Simulation summary

Q: What does RPA@r²SCAN give for BAl2N3 [Cmc21, #36]?
A: The formation energy from the elements is -1.33 eV/atom.

Q: What does PET-OMat-S (machine-learned potential) give for RhNiCuSi [F-43m, #216]?
A: The elastic constant C11 is 191.9 GPa, the elastic constant C12 is 209.0 GPa and the elastic constant C44 is 65.61 GPa.

Task: estimate the r²SCAN result for BaCaZn2Ag2 [P-3m1, #164].
Answer: mean atomic volume 25.5 Å3/atom

Q: What does LDA give for La2SbTe [P4/mmm, #123]?
A: The formation energy from the elements is -1.50 eV/atom.